First-principles data

Q: What does DFT-HSE06 give for Sb_Te in 2H-MoTe2 (space group P63/mmc, no. 194)?
A: The shortest Sb–Mo separation, defect charge 0 is 2.71 Å and the distance of the Sb atom from the lattice site, charge 0 is 0.06 Å.